(110) surface of silicon covered by hydrogen atoms, band of the Ge-H stretch of GeH bonded to three Si (one mode per cell) at the reacting site before the step H* + H* → H2(g) (at two bonded surface atoms (Si-H and Ge-H)), computational cell 1.3 nm² in area by rev-vdW-DF2 -> harmonic normal-mode frequency 1977 cm⁻¹
α-alumina, pair made of substitutional carbon on the aluminum site and substitutional nitrogen on the oxygen site (CAl–NO), charge 0, C1 symmetry, local vibrational mode: the 2nd highest of 3 by r2SCAN (remark: its lab check passed, but had no case like this) -> mode frequency (harmonic) 1137 cm⁻¹, ν̃_harm (¹⁴N → ¹⁵N at the defect's N) 1135 cm⁻¹, ω_harm (¹²C → ¹³C at the defect's C) 1104 cm⁻¹
β-Si3N4(0001) surface terminated with 6.0 NH2 and 6.0 NH per nm², band of the bend of NH bonded to two Si (the lower in wavenumber of 2 such; one mode per cell) at the reacting site before the step N-H* + SiMe2(NMe2)2 → N-SiMe(NMe2)2* + CH4, computational cell 1.5 nm² in area by PBEsol (remark: such values missed their lab check in r2SCAN+rVV10; less sure, as it couples to atoms that were held) -> harmonic normal-mode frequency 838 cm⁻¹
α-cristobalite SiO2(101) with 4.9 NH2 per nm², band of the antisymmetric N-H stretch of weakly hydrogen-bonded NH2 bonded to Si (3 modes per cell) at the reacting site before the step N-H* + Hf(NEtMe)4 → N-Hf(NEtMe)3* + HNEtMe, 1.6 nm² cell by rev-vdW-DF2 (remark: such values missed their lab check in r2SCAN+rVV10; one of several forms of this termination) -> harmonic freq. (intensity-weighted avg.) 3491 cm⁻¹
monoclinic zirconia, pair made of substitutional carbon on the oxygen site and substitutional silicon on the zirconium site (CO–SiZr), charge +2, at a 3-fold site of O, C1 symmetry, local vibrational mode: the 2nd highest of 2 by r2SCAN (remark: its lab check passed, but had no case like this) -> mode frequency (harmonic) 861 cm⁻¹, ω_harm (¹²C → ¹³C at the defect's C) 844 cm⁻¹, harmonic LVM frequency ω with ³⁰Si instead of ²⁸Si as the defect Si atom 860 cm⁻¹, harmonic vibrational frequency with ¹⁸O substituted for ¹⁶O at an O site 1.42 Å from the defect C atom 849 cm⁻¹
GaN(0001), with NH2 on three in four of the top Ga atoms and NH3 on the rest, band of the Ga-N stretch of NH2 bonded to Ga (mixed with the torsion of NH2 bonded to Ga; motion of the slab's own bonds; 10 modes per cell), 1.0 nm² cell by r2SCAN+rVV10 (remark: the slab has an unscreened polarization field) -> harmonic freq. (intensity-weighted avg.) 561 cm⁻¹, harmonic frequency ω of the deuterated analog (D for H) 504 cm⁻¹
(10-10) face of AlN whose topmost Al atoms each carry one NH2 and whose topmost N atoms each carry one H, band of the antisymmetric N-H stretch of weakly hydrogen-bonded NH2 bonded to Al (6 modes per cell) at the reacting site before the step N-H* + MoO2Cl2 → N-MoO2Cl* + HCl, computational cell 0.9 nm² in area by rev-vdW-DF2 -> harmonic freq. (intensity-weighted avg.) 3443 cm⁻¹
4H-SiC (space group P63mc), Be on Si's site next to interstitial H, 4H polytype, charge -1, nearly C3v symmetry, local vibrational mode: the 2nd highest of 4, mostly of atoms other than the defect's H and Be, in a phonon gap by RPBE at r2SCAN's lattice (remark: its lab check passed, but had no case like this) -> mode frequency (harmonic) 710 cm⁻¹